DFT results

1. RhAl in Pm-3m, phosphorus trapped by the rhodium vacancy: RPBE on rescaled r2SCAN geometries (remark: not checked against measurements; the small cell strains the interstitial, raising its energy) log10 of the vacancy concentration per host atom required to trap 50% of the P at 100 °C -48.2, log10 of the vacancy concentration per host atom required to trap 50% of the P at 400 °C -26.8, log10 of the vacancy concentration per host atom required to trap 50% of the P at 800 °C -16.9
2. hydroxylated (0001) surface of α-Al2O3 at a bridging OH coverage of 15.3 nm⁻², band of the O-H stretch of OH bonded to two Al (2 modes per cell) at the reacting site after the step O-H* + O-SiMe2(NMe2)* → (O)2SiMe2* + HNMe2 (earlier: SiMe2(NMe2)2 binds at O-H and loses NMe2 as HNMe2), 1.4 nm² supercell: rev-vdW-DF2 (remark: the product may have lower forms) average length of the stretching bonds 0.968 Å
3. amorphous indium-zinc oxide (2:1 In:Zn), O atom (bonded to 3 In; 2.58 Å from the defect) at an O vacancy holding one H (charge +1; as H on metal; the missing O was bonded to 4 In; nearest metals In at 1.9 Å, In at 2.1 Å, In at 2.4 Å, In at 2.6 Å and In at 3.3 Å): DFT (r2SCAN) (remark: such values missed their lab check; a learned potential made the glass) ¹⁷O quadrupole coupling C_Q (eQV_zz/h) 4.53 MHz, quadrupolar asymmetry parameter ηQ 0.54
4. fully strained Al0.25Ga0.75As epilayer on GaAs(001), Al atom (bonded to 1 H at 1.70 Å and 4 As at 2.44 to 2.76 Å; bonded to the added H; 3.9 Å into the Al0.25Ga0.75As from the interface) at interstitial H (charge -1; 4.8 Å into the Al0.25Ga0.75As from the interface) in a stack: PBEsol ΔSCF on HSE06 geometries (remark: atoms' shifts narrowly missed their lab check; one small model of the interface; the alloy is an ordered stand-in; the frozen core made Al's shifts 12% off in test molecules) Al 2p chemical shift relative to the same atom in the absence of the defect -0.68 eV, initial-state term of ΔEB(Al 2p) relative to the same atom in the defect-free model -0.71 eV, contribution of final-state screening to the aluminum 2p XPS shift compared with the same atom without the defect 0.03 eV